compound  symmetry  functional  formation energy [eV per atom]
ThNI  P4/nmm  rev-vdW-DF2  -1.9
IrZn2Ga  F-43m  DFT-PBE  -0.1